First-principles data

Within r2SCAN+rVV10, ordered Mg0.4Hg0.2Zn0.4Se [I-4m2] is found to have an n-type DOS effective mass of 0.16 m_0, a N_c at 300 K of 1.5e+18 cm⁻³, an energy difference between the first and second conduction bands of 1.63 eV, a m_h* of 0.94 m_0, a m*_DOS,h of 2.6 m_0 and a valence-band effective DOS at 300 K of 1.1e+20 cm⁻³. Within r2SCAN+rVV10, Tl2TeI6 [P21/c] is found to have an n-type DOS effective mass of 1.2 m_0, a N_c at 300 K of 3.4e+19 cm⁻³, an energy difference between the first and second conduction bands of 0.00 eV, a m_h* of 1.4 m_0, a m*_DOS,h of 3.3 m_0 and a valence-band effective DOS at 300 K of 1.5e+20 cm⁻³.